Si0.77K0.14Mg0.09O1.7 glass / r²SCAN+rVV10 (remark: a learned potential made the glass; the cells have voids) / mean Born charge (K): 1.18 e / mean Born charge (Mg): 1.94 e / mean Born charge (O): -1.61 e / mean Born charge (Si): 3.12 e
In0.53Al0.3Ga0.11Si0.06O1.53 glass / r²SCAN+rVV10 (remark: a learned potential made the glass) / mean Born charge (Al): 2.80 e / mean Born charge (Ga): 2.92 e / mean Born charge (In): 3.22 e / mean Born charge (O): -2.01 e / mean Born charge (Si): 3.25 e
amorphous In84Sn9Zn7 oxide / r²SCAN+rVV10 (remark: a learned potential made the glass) / density: 6.747 g/cm³ / Young's modulus: 104.142 GPa / mean coordination of the cations: 5.560 / mean bond length: 2.140 Å / formation energy: -1.748 eV/atom
hafnium scandium oxynitride glass (Sc/(Hf+Sc) = 0.3, N/(N+O) = 0.5) / r²SCAN+rVV10 (remark: a learned potential made the glass) / mean Born charge (Hf): 4.75 e / mean Born charge (N): -3.32 e / mean Born charge (O): -2.72 e / mean Born charge (Sc): 3.80 e
O-Hf-Si glass (16.7 at.% Hf and 16.7 at.% Si, balance O), lanthanum-for-hafnium substitution, mean across sites / r²SCAN (remark: the same calculation in HSE06 failed its lab check; a learned potential made the glass) / transition level above valence band (0/-1): 0.76 eV
silicon yttrium oxynitride glass (Y/(Si+Y) = 0.28, N/(N+O) = 0.6) / r²SCAN with HSE06's shift (remark: a learned potential made the glass) / calculated Tauc gap: 4.500 eV / refractive index at 633 nm: 1.960
amorphous Zn54Ge30Sn16 oxide / r²SCAN+rVV10 (remark: a learned potential made the glass; this method failed its lab check; its conductivities tend to be low) / Allen-Feldman thermal conductivity at 300 K: 0.730 W/(m K) / thermal diffusivity at 300 K: 0.289 mm²/s
amorphous Si57Al33Y10 oxide / HSE (remark: a learned potential made the glass) / calculated gap with tail states: 5.747 eV